Calculated properties

- Sc₃RuPt₂ in No. 164, (10-10) face, film 15.8 angstroms in thickness: PET-OMAD-S (machine-learned potential) surface energy σ 1.71 J m-2
- ordered Cd₀.₈Zn₀.₂Se₀.₄Te₀.₆ in No. 44, (010) face, film 6.6 angstroms in thickness: BEEF-vdW (remark: doubtful: it includes the strain energy of another functional's geometry) surface energy σ 0.30 J m-2
- MgLa2Zn in P4/mmm, (110) surface, 5.3 Å film: HSE06 (remark: doubtful: it includes the strain energy of another functional's geometry) surface energy σ 0.83 J m-2
- Rb₂NaLaF₆ in No. 87, (100) face, film 12.7 angstroms in thickness: HISS (remark: doubtful: it includes the strain energy of another functional's geometry) surface energy σ 0.43 J m-2
- ordered Mg₀.₄Cd₀.₆S₀.₆Se₀.₄ in No. 160, (11-20) face, film 8.3 angstroms in thickness: PBEsol+D3 (remark: doubtful: it includes the strain energy of another functional's geometry) surface energy σ 0.65 J m-2
- silver tellurite in No. 14, (001) face, film 7.2 angstroms in thickness: r2SCAN surface energy σ 0.38 J m-2
- Mg3Y3Ir2Au in P-62m, (10-10) surface, 19.1 Å film: MACE-MPA-0 (machine-learned potential) surface energy σ 1.11 J m-2
- CaAg2Zn2 in I4/mmm, (100) surface, 6.2 Å film: PBEsol surface energy σ 0.90 J m-2
- Cs₂HfCl₄Br₂ in No. 12, (010) face, film 14.7 angstroms in thickness: HSE06 surface energy σ 0.13 J m-2
- KYTe₂ in No. 166, (10-10) face, film 5.1 angstroms in thickness: PBEsol surface energy σ 0.59 J m-2
- Rh₂Pt₃ in No. 139, (110) face, film 5.8 angstroms in thickness: r2SCAN surface energy σ 2.26 J m-2
- AuInSb in No. 156, (11-20) face, film 10.1 angstroms in thickness: PBEsol surface energy σ 0.67 J m-2
- La₃Cu in No. 62, (100) face, film 7.0 angstroms in thickness: WC (remark: doubtful: it includes the strain energy of another functional's geometry) surface energy σ 1.09 J m-2
- cubic potassium hexafluorogermanate, (110) face, film 5.8 angstroms in thickness: GAM (remark: doubtful: it includes the strain energy of another functional's geometry) surface energy σ 0.17 J m-2
- Bi₃SbTe₆ in No. 11, (010) face, film 8.6 angstroms in thickness: HSE06 (remark: doubtful: it includes the strain energy of another functional's geometry) surface energy σ 0.18 J m-2
- WPd₃Cu₂ in No. 123, (110) face, film 5.9 angstroms in thickness: HSE06 (remark: doubtful: it includes the strain energy of another functional's geometry) surface energy σ 1.86 J m-2
- Ag₃Zn₃Al in No. 176, (0001) face, film 4.4 angstroms in thickness: HSE06 (remark: doubtful: it includes the strain energy of another functional's geometry) surface energy σ 0.77 J m-2
- Sc₆Cu₅Zn in No. 65, (010) face, film 20.5 angstroms in thickness: WC (remark: doubtful: it includes the strain energy of another functional's geometry) surface energy σ 1.61 J m-2
- Hf₂NbAl in No. 63, (010) face, film 9.9 angstroms in thickness: r2SCAN surface energy σ 2.18 J m-2
- AgSnBi in No. 107, (100) face, film 6.7 angstroms in thickness: OFR2 (remark: doubtful: it includes the strain energy of another functional's geometry) surface energy σ 0.45 J m-2
- ordered BaCd₀.₅Zn₀.₅OS in No. 156, (11-20) face, film 4.1 angstroms in thickness: HSE06 surface energy σ 0.43 J m-2
- MoNiB₂ in No. 11, (010) face, film 12.1 angstroms in thickness: PBEsol surface energy σ 3.47 J m-2
- Sr₅MgIn₄ in No. 123, (110) face, film 5.7 angstroms in thickness: HSE12s (remark: doubtful: it includes the strain energy of another functional's geometry) surface energy σ 0.53 J m-2
- RaSrCdSb₂ in No. 36, (110) face, film 9.4 angstroms in thickness: PET-MAD-S 1.6 (machine-learned potential) surface energy σ 0.72 J m-2
- HfTaGaC in P-3m1, (10-10) surface, 13.7 Å film: SevenNet-0 (machine-learned potential) surface energy σ 2.14 J m-2
- Ag2GaBS4 in I-4, (100) surface, 8.2 Å film: PET-MAD-S 1.6 (machine-learned potential) surface energy σ 0.63 J m-2
- SrMgAu₂Ge₂ in No. 164, (11-20) face, film 6.6 angstroms in thickness: PBEsol surface energy σ 0.94 J m-2
- Co₃Si in No. 63, (001) face, film 7.3 angstroms in thickness: HISS (remark: doubtful: it includes the strain energy of another functional's geometry) surface energy σ 0.51 J m-2
- Ag2Cu3Al in P2/m, (001) surface, 13.1 Å film: HSE06 (remark: doubtful: it includes the strain energy of another functional's geometry) surface energy σ 1.11 J m-2
- Ti₃MoC₄ in No. 139, (100) face, film 6.4 angstroms in thickness: r2SCAN surface energy σ 1.56 J m-2
- Li2SrAsH in Cmcm, (100) surface, 4.2 Å film: SCAN (remark: doubtful: it includes the strain energy of another functional's geometry) surface energy σ 0.71 J m-2
- InGaAsSb in P4mm, (110) surface, 13.4 Å film: MACE-MPA-0 (machine-learned potential) surface energy σ 0.16 J m-2